Within r²SCAN+rVV10, a 2-atom Co cluster on hydroxylated monoclinic HfO2(-111), with 2.3 terminal OH and 2.3 bridging OH per nm² (lowest flat-lying form) is found to have a shortest Co-Co distance within the cluster of 2.24 Å, a shortest distance to a surface O atom of 1.92 Å, a net Bader charge on the cluster of 0.31 e, a net Hirshfeld spin moment on the cluster of 4.1 μB and an adhesion energy against the free cluster frozen in this shape (positive if bound) of 3.38 eV.